According to DFT-r2SCAN, LiN (R-3m) has an E$_{form}$ of -0.30 eV/atom.